the reaction SiHCl3* → SiCl3* + H* on Ru/Si-terminated CsCl-type RuSi(110) precovered with 3.1 PF3 per nm², 0.97 nm² cell
functional: harmonic transition-state theory on RPBE//rev-vdW-DF2
remark: may be too fast, as any rise to the separated fragments isn't counted
log10 of the reactive sticking coefficient at 300 °C, neglecting site blocking by the layer: -17.6